DFT results

intermetallic Au6MgCu7 in Amm2, No. 38 was studied in optB88-vdW (remark: doubtful: it includes the strain energy of another functional's geometry), where its enthalpy of formation equals -0.09 eV atom⁻¹.

Within r²SCAN+rVV10, CoAsS in Pca21 is found to have an enthalpy of formation of -0.56 eV atom⁻¹.

NiAs-type AlP in P63/mmc, No. 194 was studied in HSE (remark: doubtful: it includes the strain energy of another functional's geometry), where its enthalpy of formation equals -0.43 eV atom⁻¹. Experiment gives AlP (F-43m) a formation enthalpy of -160 kJ/mol.

Sc2Mn2Ga2C (scandium manganese gallium carbide) in C2/m, No. 12 was studied in r²SCAN, where its enthalpy of formation equals -0.42 eV atom⁻¹.

Within GGA-PBEsol, intermetallic Mn2Fe5Co in P-6m2, No. 187 is found to have an enthalpy of formation of -0.03 eV atom⁻¹.

RbSr2BiO5 (rubidium strontium bismuth oxide) in Immm, No. 71 was studied in r²SCAN+D3(BJ), where its enthalpy of formation equals -2.17 eV atom⁻¹.

Within LDA, intermetallic Mg2CdY3Cu3 in Amm2, No. 38 (remark: doubtful: it includes the strain energy of another functional's geometry) is found to have an enthalpy of formation of -0.24 eV atom⁻¹.

ordered SrNi2Mg2.5Zn0.5 in Cmmm, No. 65 was studied in r²SCAN, where its enthalpy of formation equals -0.03 eV atom⁻¹.